Computed values

Q: What does transition-state theory with Eckart tunneling on r2SCAN-D4//ωB97X-D3(BJ) give for the gas-phase ligand exchange TiCpCl3 + SiH3N(CH3)2 → Ti(N(CH3)2)CpCl2 + SiH3Cl (remark: not checked against measurements)?
A: The log10 k at 100 °C (high-pressure limit, k in cm³ molecule⁻¹ s⁻¹) is -26.6, the log10 k at 200 °C (high-pressure limit, k in cm³ molecule⁻¹ s⁻¹) is -24.6, the log10 k at 300 °C (high-pressure limit, k in cm³ molecule⁻¹ s⁻¹) is -23.3 and the log10 k at 400 °C (high-pressure limit, k in cm³ molecule⁻¹ s⁻¹) is -22.4.

Task: estimate the transition-state theory with Eckart tunneling on PBE0-D3(BJ)//ωB97X-D3(BJ) result for the gas-phase oxidative addition Rh(C2H4)2(acac) + CH3CH2I → Rh(C2H4)2(C2H5)(acac)I (acac: acetylacetonate) (remark: the same calculation in ωB97M-V missed its lab check on rates; may be far slower at low pressure; backside and radical paths weren't searched).
Answer: log10 k at 100 °C (high-pressure limit, k in cm³ molecule⁻¹ s⁻¹) -34.7, log10 k at 200 °C (high-pressure limit, k in cm³ molecule⁻¹ s⁻¹) -30.6, log10 k at 300 °C (high-pressure limit, k in cm³ molecule⁻¹ s⁻¹) -27.9 and log10 k at 400 °C (high-pressure limit, k in cm³ molecule⁻¹ s⁻¹) -25.9